First-principles data

BaSrLuBiO₆ (F4̄3m); r2SCAN; net spin moment: 0.00 Bohr magnetons per atom
YPt₂Sn (P6₃/mmc); PBEsol; net spin moment: 0.00 Bohr magnetons per atom
LaLuO3 (Pnma); HSEsol; net spin moment: 0.00 Bohr magnetons per atom
CuSn₂As₃ (Cc); r2SCAN+rVV10; net spin moment: 0.00 Bohr magnetons per atom
Ge₂Te₃ (P1̄); r2SCAN+rVV10; net spin moment: 0.00 Bohr magnetons per atom
Ti2ZnB2 (P-6m2); r2SCAN; net spin moment: 0.00 Bohr magnetons per atom
ZrNbSn (I4/mmm); r2SCAN; net spin moment: 0.00 Bohr magnetons per atom
Nb₂OsB₂ (P4/mnc); r2SCAN; net spin moment: 0.00 Bohr magnetons per atom